Simulation summary

We ran PBEsol on InTl3K2I6 [C2, no. 5] and found that its G_VRH is 6.53 GPa, its modulus of elasticity (Hill average) is 17.23 GPa, its ν (Hill average) is 0.320, its polycrystalline longitudinal sound velocity is 2.167 km/s and its aggregate shear-wave velocity V_S is 1.115 km/s.

When TaMo3S4Se4 [P3m1] is calculated with rVV10, the compression modulus is 53 GPa.

When AgFrS [Cmcm, no. 63] is calculated with PET-MAD-S 1.6+D3(BJ) (machine-learned potential), the wavenumber of the lowest-lying optical phonon at the Brillouin zone centre (negative if imaginary) is -50.26 cm^-1.

When CuPdRbCsCl6 [I-4m2, no. 119] is calculated with SevenNet-l3i5 (machine-learned potential), the volume is 27.6 Å^3/atom.

When Ta2SrBa3O9 [P-3m1, no. 164] (biaxial ε_∥ = +1%, (0001) plane) is calculated with r²SCAN, the computed band gap is 3.88 eV.

When GaInS2Se [Cmc21, no. 36] is calculated with r2SCAN+D3(BJ) (remark: without LO-TO splitting), the highest optical phonon frequency at Γ is 387 cm^-1.

We ran PBEsol on NaKC2N2 [Pmc21, no. 26] (remark: doubtful: the cell and its end members may not have kept one structure) and found that its formation energy referenced to the Pnma phases of KCN and NaCN is 5.318 meV atom⁻¹.

We ran rev-vdW-DF2 on WTa5 [Cmmm, no. 65] and found that its volume is 17.5 Å^3/atom.

When Ru5Nb [P-62m, no. 189] is calculated with r²SCAN, the wavenumber of the lowest-lying optical phonon at the Brillouin zone centre (negative if imaginary) is 159.9 cm^-1.

When VMo2C2 [R-3m, no. 166] (with the lattice vectors of Ta2VC2) is calculated with HSE06, the computed band gap is 0.00 eV.

When Ir2Cu2Ni [C2/m] is calculated with PBEsol (remark: doubtful: it relaxed to a cell whose proportions differ from the given one's by over 8%), the electronic density of states near the Fermi level (within about 0.2 eV) is 0.898 states/eV per atom, the spin polarization around the Fermi energy is -7.20 %, the G_VRH is 118.5 GPa, the modulus of elasticity (Hill average) is 307.2 GPa, the elastic constant C11 is 478.1 GPa and the elastic constant C12 is 172.2 GPa.

We ran PBEsol on Ti2CO [P4/mmm] and found that its formation enthalpy is -1.81 eV atom⁻¹.